Crystal & Symmetry & Case & Theory & Result & measured \\
\hline
Pd2RhAl & P4/mmm & - & DFT (r2SCAN) & frequency of the lowest Γ-point optical mode (negative values denote imaginary frequencies) 124.3 cm^-1 & - \\
TiSi$_{4}$C$_{5}$ & Imm2, #44 & - & DFT (PBEsol) & Hill-averaged shear modulus G$_{H}$ 118.7 GPa; VRH-averaged elastic modulus E 299.1 GPa; ν (Hill average) 0.260; longitudinal sound velocity v$_{l}$ (polycrystalline) 10.41 km s⁻¹; transverse sound velocity v$_{t}$ of the polycrystalline aggregate 5.928 km s⁻¹ & - \\
β-ZrSi & - & - & r2SCAN+SOC & calculated E$_{gap}$ 0.00 eV & ZrSi (phase not stated): band gap = 0 eV (metallic, no gap) \\
CaNi$_{4}$O$_{8}$ & R$\bar{3}$m, #166 & -0.5% uniaxial deformation along [0001] & DFT (LDA) & net spin moment 0.13 μB per atom & - \\